| crystal | system | method | ionization energy (adiabatic) [eV] |
|---|---|---|---|
| gaseous MoO3 | name: molybdenum trioxide | r²SCAN-D4//ωB97X-D3(BJ) | 10.89 |